{"compound": "vacant Ge site near the interface between a pseudomorphic Si0.75Ge0.25 layer and its Si(001) substrate", "system": "3.4 Å into the Si0.75Ge0.25 from interface 1, at a site bonded to 2 Ge + 2 Si", "method": "HSE06 hybrid DFT", "remark": "one site in one model; this method missed its lab check", "isotropic Ge-73 hyperfine coupling of the atom with the most spin (charge state -1) [MHz]": -151.1}
{"compound": "monoclinic hafnium dioxide", "space_group": "#14", "system": "Ir in an interstitial position, in its lowest form at each charge", "method": "HSE06 hybrid DFT", "remark": "not checked against measurements", "transition level above valence band (+2/+1) [eV]": 2.30, "pressure coefficient of the transition level's height above the valence band (+2/+1) [meV/GPa]": 6, "pressure coefficient of the transition level's depth below the conduction band (+2/+1) [meV/GPa]": -6}
{"compound": "amorphous In-Zn oxide (In:Zn = 1:1)", "system": "O atom (bonded to 4 In at 2.16 to 2.22 Å), defect-free, quenched sample 1", "method": "LAK on r2SCAN geometries", "remark": "such values missed their lab check; a learned potential made the glass", "quadrupole coupling C_Q of ¹⁷O [MHz]": -0.85}
{"compound": "gas-phase dissociative electron attachment e⁻ + Se(vinyl)Cl → SeCl⁻ + C2H3", "method": "r2SCAN-D4//ωB97X-D3(BJ)", "remark": "not checked against measurements", "thermochemical threshold energy at 0 K [eV]": 0.56}